DFT results

Calculations on the gas-phase addition MoO2Br2 + CH3OH → MoO(CH3O)(OH)Br2 with PW6B95-D3(BJ)//ωB97X-D3(BJ) (remark: not checked against measurements) yield an enthalpy change from reactants to products at 298 K of -29.5 kJ/mol.

With rev-vdW-DF2 on r²SCAN+rVV10 geometries, we obtain for one Ni atom on free-standing graphene with a single C vacancy, at 6% biaxial tension (remark: not checked against measurements; the saddle is unconfirmed; assumes that the spin changes freely; leaving the opening costs more) a trans-sheet penetration energy barrier measured from the as-landed position of 0.68 eV.

Calculations on Hf interstitial (Hf_i) near the interface, m-HfO₂(001) on a-SiO₂ (d = 1.1 Å from interface 2 into a-SiO₂, bonding: 5 O (q = +4), 6 O (q = -2)) with TASK (remark: one site in one model; includes a wider rearrangement of the stack; the defect moves or rebonds away from this site; the same calculation in HSE06 missed its lab check) yield a disproportionation energy U_eff for 2 D^q → D^(q+1) + D^(q−1), q = +2 of 1.65 eV, a disproportionation energy U_eff for 2 D^q → D^(q+1) + D^(q−1), q = +1 of -0.74 eV, a disproportionation energy U_eff for 2 D^q → D^(q+1) + D^(q−1), q = 0 of 2.26 eV and a disproportionation energy U_eff for 2 D^q → D^(q+1) + D^(q−1), q = -1 of -0.51 eV.

With RPBE//rev-vdW-DF2, we obtain for the elementary step CHC* + * → C2* + H* on C54-TiSi₂(111) with Si termination (remark: the surface itself rearranges) an energy barrier for the surface reaction from the adsorbed initial state of 1.39 eV.

With r2SCAN meta-GGA, we obtain for an In atom (neighbours O at 2.10, 2.10, 2.10, 2.21 and 2.35 Å; H at 2.28 Å; nearest metal Ga at 2.96 Å; 2.28 Å from the defect) at an O vacancy holding two H (charge +1; as two H on metals; the missing O was bonded to 2 In and 1 Ga; nearest metals Ga at 1.7 Å, In at 2.0 Å, In at 2.4 Å, Ga at 3.3 Å and Zn at 3.9 Å) in amorphous InGaZnO4 of low density (4.75 g/cm³) (remark: a learned potential made the glass; the structure isn't a minimum in HSE06; this method's Ga and In couplings were 30 to 70% too small in two measured radicals; the isotropic part lacks core polarization; this form is never the stable one in HSE06) an a_iso(¹¹⁵In) of -171 MHz, a smallest-magnitude principal value of the ¹¹⁵In hyperfine tensor of -163 MHz, a second-strongest principal hyperfine coupling to the indium-115 nucleus of -173 MHz and a largest-magnitude principal value of the ¹¹⁵In hyperfine tensor of -177 MHz.

Calculations on the ligand transfer O* + PCl3 → O-PCl2* + Cl*, which hands Cl to a top Hf atom (originally bonded to 6 O) on bare monoclinic HfO2(-111) (1.31 nm² cell) with r²SCAN+rVV10 yield a difference in zero-point energy between the transition state and the adsorbed state (TS minus adsorbed) of -0.01 eV, a ΔZPE‡ (separated reactants → TS) of 0.01 eV and a zero-point correction to the adsorption energy before reaction of 0.02 eV.

With ωB97X-D3(BJ), we obtain for gaseous Pd(CO)3⁺ (doublet, cation of: tricarbonylpalladium) a zero-point energy correction of 0.606 eV, a lowest harmonic frequency of 58 1/cm and a max. harmonic vib. freq. of 2332 1/cm.

Calculations on an M-phase (P21/c) ZrO₂ (001) film with 6 layers of metal ions and vacuum on both sides (adsorbate density 1 H₂O/27 Å² on each face) with r²SCAN on r²SCAN+rVV10 geometries (remark: the same calculation in r2SCAN+rVV10 missed its lab check) yield a surface energy σ (mean of both faces, relative to the crystal and free H2O at 0 K) of 0.4 J/m^2 and an adsorption energy per H₂O relative to the bare film (negative if favorable) of -1.962 eV.

With r²SCAN+rVV10, we obtain for layered hexagonal (held flat) AlN with Sc on 25% of the cation sites (clamped to the wurtzite phase's (0001) plane at +2% biaxial strain, one quasi-random Al36Sc12N48 cell) an effective coordination number of aluminum of 4.0, an average bond distance of Al to its bonded neighbors of 1.901 angstrom, an effective coordination number of scandium of 4.6, an average bond distance of Sc to its bonded neighbors of 2.067 angstrom, an effective coordination number of nitrogen of 4.0 and an average bond distance of N to its bonded neighbors of 1.935 angstrom.

With r²SCAN + SOC, we obtain for orthorhombic OsLa₃ (space group Pnma) (r²SCAN meta-GGA geometry, axes labelled b, a, c from longest to shortest) a G/A (ballistic) across (001) of 0.130 ×10¹⁵ S/m², a G/A (ballistic) across (100) of 0.152 ×10¹⁵ S/m², a G/A (ballistic) across (010) of 0.182 ×10¹⁵ S/m², a G/A (ballistic) across (110) of 0.170 ×10¹⁵ S/m², a G/A (ballistic) across (101) of 0.148 ×10¹⁵ S/m² and a G/A (ballistic) across (011) of 0.158 ×10¹⁵ S/m².

With ωB97M-V/SMD//B3LYP-D4, we obtain for the Si-N cleavage reaction in the SiN_x wet etch by aqueous HF (model cluster Si(NH₂)₃-NHSi(NH₂)₃) (1 M etchant, 3 more waters treated explicitly, associative channel) (remark: this method missed its lab check; probably overstates the barrier, as another protonated group would leave first; ωB97M-V's Si-N barriers are far below those from measured etch rates) a Gibbs energy of activation at 25 °C taken as the largest increase from the reactants or any preceding minimum of 53.4 kJ/mol and a log10 of the Eyring rate constant per bond (s⁻¹) at 25 °C and 1 M etchant of 3.4.

With PBE0-D3(BJ)//ωB97X-D3(BJ), we obtain for the gas-phase dissociative ionization e⁻ + AsMe2(iPr) → AsMe(iPr) + CH3⁺ + 2 e⁻ (remark: not checked against measurements) an Eth (thermochemical, 0 K) of 12.71 eV.

With r²SCAN+rVV10, we obtain for the etch step *MoF2 + *F → MoF3(g) (the Mo is an adatom, and takes F from the terrace) on Mo(110) + 0.9 F nm⁻² (terrace) (cell area 1.12 nm²) (remark: not checked against measurements; a structure isn't fully relaxed) an activation energy of the reverse reaction, measured from the adsorbed products of 0.06 eV.

With r²SCAN with semicore states, we obtain for an O atom (bonded to 1 In and 3 Zn at 2.04 to 2.11 Å) in amorphous In-Ga-Zn oxide (In:Ga:Zn = 2:1:1) (defect-free, quenched sample 2) (remark: such values missed their lab check; a learned potential made the glass) a ¹⁷O QCC (C_Q) of 3.61 MHz.

Calculations on SiCl2N(C(CH3)(NCH3))(CH3) adsorbed on Ni/Si-terminated NiSi(111) with rev-vdW-DF2 yield a shortest N–Si bond length between adsorbate and surface of 1.78 angstrom, a shortest C–Si bond length between adsorbate and surface of 2.02 angstrom, a shortest Si–Ni bond length between adsorbate and surface of 2.23 angstrom, a shortest Si-Si bond length at the adsorbate/surface interface of 2.73 angstrom, a d_max(C-N) within the adsorbate of 1.57 angstrom and a C–C bond length in the adsorbate of 1.52 angstrom.

Calculations on the intrinsic stacking fault on (111) in Si (space group Fd-3m) (with 10×10²⁰ free holes per cm³) with r2SCAN meta-GGA (remark: not checked against measurements) yield a fault energy per unit area of 44.0 mJ/m².

With optB88-vdW//rev-vdW-DF2, we obtain for the reaction CH2CHC(O)CHCHCHC* + O* → CH2CHC(O)CHCCHC* + OH* on Rh(111) (remark: the same calculation in rev-vdW-DF2 missed its lab check) an activation energy relative to the separately adsorbed reactants of 1.60 eV.

Calculations on paired Y_Hf and V_O at the 180° DW on (100) in o-HfO₂ (Pca2_1) (same tetragonal distortion in both domains, no polar-layer offset, q = +1, complex at nonpolar parent coordinates (0, 0, 0) and (0.25, -0.25, 0.25), 3-coordinate O site, 51 Å² of DW per complex, DW motion without O leaving its cation tetrahedron) with PBEsol on r²SCAN+rVV10 geometries (remark: not checked against measurements; depends on the cell's width) yield a ΔE‡ for motion of the undefected domain wall, same area of wall of 0.321 eV.

Calculations on RuO4 adsorbed on a full inhibitor layer of pyridine (bound by pyridine → C5H4N* + ½ H2; 4.7 per nm²), less one molecule per cell, on bare Cu(111) surface (supercell area of 1.48 nm²) with optB88-vdW//r²SCAN+rVV10 (remark: not checked against measurements) yield a molecular ΔE_ads (negative for binding) of -2.90 eV.

Calculations on cubic iridium (Ir) (space group Fm3̄m) (relaxed (111)[112̄] shear, constant hydrostatic P = 8 GPa, stress and strain measured from the pressurized state) with r2SCAN meta-GGA yield a relative volume change at 1.4% shear strain of 0.0 %, a relative volume change at 3.5% shear strain of 0.1 %, a relative volume change at 7% shear strain of 0.3 % and a relative volume change at 10.5% shear strain of 0.6 %.

Calculations on tetragonal lanthanum aluminum germanide (LaAlGe) (space group I4₁md) (r2SCAN-relaxed structure) with DFT (PBEsol) yield a ⟨vF⟩ of 4.20 ×10⁵ m/s.

With LC-ωPBE-D3(BJ)/SMD//B3LYP-D4, we obtain for cleavage of the Si–C bond in SiF₃-CH₃, a molecular model of low-k organosilicate glass, by aqueous H₃PO₄ (1 M etchant, 3 more waters treated explicitly, associative channel) (remark: this method missed its lab check) a Gibbs energy of activation at 25 °C taken as the largest increase from the reactants or any preceding minimum of 158.5 kJ/mol and a log10 of the Eyring rate constant per bond (s⁻¹) at 25 °C and 1 M etchant of -15.0.

With HSE06 on r²SCAN+rVV10 geometries, we obtain for wurtzite AlN with compensating vacancies on 2.08% of the cation sites and compensating vacancies on 2.08% of the N sites (stress-free, Al47N47 cell, lowest unconstrained path found for polarization reversal in 48 formula units) a theoretical band gap (at the transition state) of 2.5 eV.

With CCSD(T)//ωB97X-D3(BJ), we obtain for Sb(NH₂)⁻ formation through loss of neutral NH₂ in DEA to gaseous Sb(NH₂)₂ (remark: not checked against measurements) an Eth (thermochemical, 0 K) of 1.62 eV.